Calculated properties

With optB88-vdW, we obtain for the Hf₂AlB₆ (101̄0) surface in P6/mmm, no. 191 (18.5 Å film) an E_vac − EF of 4.69 eV.
With r²SCAN, we obtain for the TiNi₄ (110) surface in I4/m, no. 87 (11.9 Å film) an E_vac − EF of 4.42 eV.
Calculations on the VW₂GeSi₅ (110) surface in I4mm, no. 107 (9.0 Å film) with HSE yield an E_vac − EF of 4.27 eV.
Calculations on the MnNi₂Cu (100) surface in I4/mmm, no. 139 (3.6 Å film) with r²SCAN yield an E_vac − EF of 4.43 eV.
With optB88-vdW, we obtain for the TiTaO₄ (001) surface in P2/c, no. 13 (10.0 Å film) (remark: doubtful) an E_vac − EF of 3.94 eV.
With r²SCAN, we obtain for the BaPd₂P₄ (100) surface in I4/mmm, no. 139 (3.4 Å film) an E_vac − EF of 4.66 eV.
Calculations on the (001) surface of Ti5VGa6 in Immm (17.5 Å film) with HSE yield an E_vac − EF of 4.11 eV.
With r²SCAN, we obtain for the TaMo₃ (110) surface in Fm3̄m, no. 225 (11.2 Å film) an E_vac − EF of 4.55 eV.